[PBEsol+U] BaSrZnSeO6 (F-43m, #216) (remark: doubtful: the cell and its end members may not have kept one structure): ΔE_mix vs. Fm-3m Ba2ZnSeO6 and Fm-3m Sr2ZnSeO6 = 9.951 meV atom⁻¹